{"formula": "CO on amorphous SiO2 with 4.1 Si-CH3 groups/nm²", "case": "0.69 intact molecules per nm²", "xc": "HSE06-D3//r2SCAN+rVV10", "remark": "not checked against measurements; one small patch, and a learned potential made the glass", "E_ads (negative for stable adsorption) [eV]": -0.25}
{"formula": "Ge–H oxidation reaction between the germanium model cluster GeH(GeH3)F-H and H2O2 in water", "case": "reactants plus 3 explicit H2O, etchant conc. 1 M, multistep oxidative route", "xc": "LC-ωPBE-D3(BJ)/SMD//B3LYP-D4", "remark": "this method missed its lab check", "G_rel of the reactant complex (RC) at 25 °C, with the infinitely separated reactants set to zero [kJ/mol]": 28.3, "free energy of the adduct intermediate relative to the isolated reactants at 25 °C [kJ/mol]": 70.7, "relative Gibbs energy of TS2 at 25 °C (forming H–O, breaking Ge–H and O–O, separated reactants = 0) [kJ/mol]": 163.8, "Gibbs free energy of the product complex relative to the separated reactants at 25 °C [kJ/mol]": -358.2}
{"formula": "amorphous indium gallium zinc oxide with an atomic ratio of In:Ga:Zn = 1:3:2", "case": "O atom (of a hydroxyl; neighbours Ga at 2.05 Å (which has 5 O), Zn at 2.09 Å (4 O), Zn at 2.30 Å (5 O); H at 0.971 Å; 0.97 Å from the defect) at interstitial H (charge -1; as a hydroxyl; nearest metals Zn at 2.4 Å, Zn at 2.5 Å, Ga at 2.5 Å, Zn at 2.8 Å and In at 3.1 Å)", "xc": "r2SCAN ΔSCF", "remark": "a learned potential made the glass; metals trap two of the electrons, and in HSE06 such forms are almost never as stable as charge +1; includes a lasting rearrangement of the glass; without the cell's charged background, about 0.2 eV higher per unit of positive charge", "O 1s chemical shift in binding energy, referenced to the average of all O sites in the defect-free film [eV]": 1.03}
{"formula": "H-covered Si(111)", "case": "reaction SiHCl3(g) + H* → SiHCl2* + HCl(g) (exchange with a surface group; the two bonds swap partners) at a surface Si atom, 1.15 nm² cell", "xc": "transition-state theory on HSE06-D3(BJ)//r2SCAN+rVV10 with a ωB97M-V cluster correction", "remark": "not checked against measurements", "log10 surface reaction rate constant (s⁻¹, from the adsorbed state, 800 °C)": 1.0}
{"formula": "clean (111) surface of copper", "case": "reaction [C2H3O2]* + AlMe2(OiPr) → Me* + [C2H3O2]AlMe(OiPr)* (AlMe2(OiPr) = isopropoxodimethylaluminium) at a full inhibitor layer of acetic acid (bound by AcOH → C2H3O2* + ½ H2; 6.7 per nm²), simulation cell cross-section 1.48 nm²", "xc": "optB88-vdW//r2SCAN+rVV10", "remark": "not checked against measurements; a chelated product may be lower", "reaction energy from the separated reactants to the adsorbed products [eV]": -1.93}
{"formula": "α-Al2O3", "sg": "R-3c", "case": "C on Al's site next to a vacancy of Al, charge +3, spin 5/2, about C1 symmetry, nucleus: Al with 6 O at 1.83 to 2.00 Å, 1.98 Å from the atom with the most spin", "xc": "PBEsol on HSE06 geometries", "aluminum-27 nuclear quadrupole coupling eQV_zz/h [MHz]": 4.96, "spin density integrated over the atom's Voronoi cell [electrons]": -0.012}
{"formula": "CH2CO* → CHCO* + H* on Co(0001)", "xc": "harmonic transition-state theory on optB88-vdW//rev-vdW-DF2", "remark": "the same calculation in rev-vdW-DF2 missed its lab check on barriers", "log10 k_fwd (s⁻¹) at 200 °C": 9.7, "log10 k_fwd (s⁻¹) at 300 °C": 10.3, "log10 k_fwd (s⁻¹) at 400 °C": 10.8, "log10 of the reverse rate coefficient in s⁻¹ per surface site at 300 °C, for unit coverages of the reacting species": 5.6, "reactive sticking coefficient at 300 °C (log10)": 0.0}
{"formula": "vacant O site near the boundary between HfO2/SiO2 and a Si0.5Ge0.5(001) layer constrained to the in-plane Si lattice constant", "case": "0.1 Å into the amorphous SiO2 from interface 1, the upper (001) face of Si0.5Ge0.5 against SiO2, at a site bonded to 2 Si", "xc": "HSE06", "remark": "one site in one model; one charge is only metastable; not converged with the cell's size; this method missed its lab check", "thermodynamic charge transition level ε(0/-2) referenced to the Si0.5Ge0.5 valence band maximum [eV]": 1.84, "(0/-2) charge transition level below the CBM of Si0.5Ge0.5 [eV]": -1.11, "E_t − E_v (0/-2), a-SiO2 [eV]": 6.33, "separation between the amorphous SiO2 conduction-band edge and the 0/-2 trap level, E_C − E_t [eV]": 1.15, "E_t − E_v (0/-2), a-HfO2 [eV]": 5.55, "separation between the amorphous HfO2 conduction-band edge and the 0/-2 trap level, E_C − E_t [eV]": 0.00}
{"formula": "gas-phase dissociative ionization e⁻ + ZrCl2(OiPr) → ZrCl2⁺ + OiPr + 2 e⁻", "xc": "PBE0-D3(BJ)//ωB97X-D3(BJ)", "remark": "not checked against measurements", "E_th (thermochemical, 0 K) [eV]": 12.41}
{"formula": "nickel atom replacing selenium in a free-standing InSe monolayer", "xc": "r2SCAN+rVV10", "favoured charge state q for E_F in the middle of the gap [e]": 0.00}
{"formula": "Pbcn HfO2 with Sn on 3.12% of the cation sublattice and 1.56% of the O sublattice vacant, uncompensated", "case": "zero stress, one Hf31SnO63 special quasirandom structure (SQS)", "xc": "HSE06 on r2SCAN+rVV10 geometries", "remark": "not checked against measurements", "highest occupied level relative to that of the polar Pca2_1 phase, aligned at the anions [eV]": -0.29, "CBM relative to the polar Pca21 phase's CBM, anion-aligned [eV]": 0.15}
{"formula": "tetragonal P42/nmc Hf0.5Zr0.5O2 with Ge substituting 6.25% of the cations", "case": "ε_xx = ε_yy = -1% referred to the polar phase's (111) plane, this phase's own lowest-energy orientation, one SQS realization, Hf15Zr15Ge2O64", "xc": "LDA", "remark": "not checked against measurements; the tetragonal cell is distorted, and is tetragonal only on average", "shortest lattice parameter of the pseudocubic cell [Å]": 5.018, "intermediate-length cell edge in the pseudocubic setting [Å]": 5.037, "longest pseudocubic axis [Å]": 5.144}
{"formula": "the reaction SiH2* → SiH* + H* on Si-terminated IrSi(011) (axes b < a < c)", "xc": "rev-vdW-DF2", "remark": "not checked against measurements", "reaction energy with each species adsorbed separately [eV]": 0.03}
{"formula": "PtCl2(ads) on PtSi(011) (b < a < c setting) with outermost Si layer", "xc": "optB88-vdW//rev-vdW-DF2", "remark": "the same calculation in rev-vdW-DF2 missed its lab check on binding energies", "adsorption free energy in the harmonic approximation at 200 °C and 10 Pa [eV]": -3.09, "adsorption free energy in the harmonic approximation at 300 °C and 10 Pa [eV]": -2.84, "adsorption free energy in the harmonic approximation at 400 °C and 10 Pa [eV]": -2.60}
{"formula": "amorphous InGaZnO4 of low density (5.24 g/cm³)", "case": "Ga atom (bonded to 5 O; 3.98 Å from the defect) at an O vacancy holding one H (charge +1; as H on metal; the missing O was bonded to 1 Ga and 2 Zn; nearest metals Ga at 1.6 Å, Zn at 2.0 Å, Zn at 2.1 Å, Zn at 3.4 Å and Ga at 3.6 Å)", "xc": "HSE06 on r2SCAN geometries", "remark": "such values missed their lab check; a learned potential made the glass", "⁷¹Ga quadrupole coupling C_Q (eQV_zz/h) [MHz]": 11.0}
{"formula": "bare (100) face of TiN", "case": "N atom (bonded to 2 C and Zr, and to Ti of the surface; one of 3 alike) of intact adsorbed Zr(NMe2)4, adsorption density 0.86 nm⁻²", "xc": "r2SCAN on r2SCAN+rVV10 geometries", "remark": "the hole is probably overscreened in this small cell", "Bader charge on N in the core-hole state, including the charge of the hole [e]": -1.22, "adsorbate Bader electron gain in the core-hole state (overstates charge transfer)": 0.60}
{"formula": "elementary step SiH2I2* → SiH2I* + I* over the silicon-terminated (021) facet of C49-phase TiSi2 (axis convention a < c < b)", "xc": "harmonic transition-state theory on r2SCAN+rVV10//rev-vdW-DF2", "remark": "the same calculation in rev-vdW-DF2 missed its lab check on barriers; it probably has a faster way to split; the saddle is mainly another motion than the bond's breaking; further bonds break past the saddle", "log10 k_fwd (s⁻¹) at 200 °C": 11.9, "log10 k_fwd (s⁻¹) at 300 °C": 11.9, "log10 k_fwd (s⁻¹) at 400 °C": 11.9, "log10 of the reverse rate coefficient in s⁻¹ per surface site at 300 °C, for unit coverages of the reacting species": -2.9, "reactive sticking coefficient at 300 °C (log10)": -1.0}
{"formula": "wurtzite zinc(II) oxide", "sg": "P63mc", "case": "Cu_Zn-Li_Zn complex, lowest-energy configuration for each charge state", "xc": "DD-r2SCAN", "remark": "not checked against measurements", "relaxation volume ΔV_rel of the 0 charge state [Å3]": -3.5, "slope of the defect formation energy versus biaxial strain in the (001) plane (tensile positive) for charge state 0 [meV/%]": 22, "strain derivative of the defect formation energy for uniaxial stress along [100] (tensile strain positive), charge state 0, minimum over defect orientations [meV/%]": -2, "strain sensitivity of the defect formation energy under [100] uniaxial tensile stress, signed maximum over orientations (q = 0) [meV/%]": 21}
{"formula": "diffusion of C toward the bulk at the Al-terminated θ-CuAl2(001) surface", "case": "C areal density 1.4 nm⁻², from the energetically preferred site in the top 2.15 Å to that 2.15–4.3 Å below the surface", "xc": "r2SCAN+rVV10 on rescaled rev-vdW-DF2 geometries", "remark": "not checked against measurements", "overall electronic energy barrier (w/o ZPVE) [eV]": 0.55}
{"formula": "reaction NH3* + O* → NH2* + OH* on Si-terminated TaSi2(10-12)", "xc": "harmonic transition-state theory on rev-vdW-DF2", "remark": "this method missed its lab check on barriers; the barrier may be too low, as DFT didn't follow the whole path", "log10 of the reverse rate coefficient in s⁻¹ per surface site at 300 °C, for unit coverages of the reacting species": 7.0}
{"formula": "Hf0.5Zr0.5O2:Er (Pca2₁, 12.5% cation-site substitution, 3.12% of O sites vacant for charge balance)", "case": "0 GPa, Hf14Zr14Er4O62 quasirandom supercell, single configuration, single domain, 1-axis on the long axis, 3-axis on the polarization vector as defined from cubic fluorite", "xc": "r2SCAN", "remark": "not checked against measurements; functionals disagree widely", "piezoelectric charge coefficient (d33) [pm/V]": -0.6, "d33,f of a substrate-clamped film along the c axis [pm/V]": -1.23}
{"formula": "hydroxylated rutile SnO2(110), with 4.7 terminal OH and 4.7 bridging OH per nm², after replacing 9.3 OH per nm² by F", "case": "1.29 nm^2 surface supercell", "xc": "r2SCAN+rVV10", "remark": "sensitive to the slab's thickness", "highest occupied state of the slab's upper half relative to the vacuum level [eV]": -9.96, "conduction band minimum of the slab's upper half relative to vacuum [eV]": -7.75}
{"formula": "wurtzite aluminium nitride", "sg": "P63mc", "case": "point defect As_N, charge +2, spin 1, about Cs symmetry, nucleus: Al with 3 N at 1.83 to 1.85 Å and 1 As at 2.37 Å, 2.37 Å from the atom with the most spin, mean of 2 alike", "xc": "HSE06", "remark": "the isotropic part lacks core polarization", "smallest-magnitude principal value of the ²⁷Al hyperfine tensor [MHz]": 1.25, "²⁷Al principal hyperfine constant A_ii (middle in magnitude) [MHz]": -14.2, "largest-magnitude principal value of the ²⁷Al hyperfine tensor [MHz]": -14.5}
{"formula": "amorphous In-Zn oxide (In:Zn = 1:1)", "case": "In atom (bonded to 5 O; 2.65 Å from the defect) at interstitial H (charge -1; as a hydroxyl; nearest metals In at 2.6 Å, In at 2.7 Å, In at 2.7 Å, Zn at 2.9 Å and Zn at 3.1 Å)", "xc": "HSE06 on r2SCAN geometries", "remark": "such values missed their lab check, which had only other elements; a learned potential made the glass; metals trap two of the electrons, and in HSE06 such forms are almost never as stable as charge +1; includes a lasting rearrangement of the glass; the sign means little, as η is near 1", "¹¹⁵In quadrupole coupling C_Q (eQV_zz/h) [MHz]": -224}